{"formula": "sapphire (Al2O3)", "case": "(Hf_Al + V_Al) complex, q = -3, S = 1/2, approximately C1 symmetry", "xc": "PBEsol on HSE06 geometries", "total spin population on the Al atoms [electrons]": 0.07, "total spin population on the Hf atoms [electrons]": 0.59, "total spin population on the O atoms [electrons]": 0.34}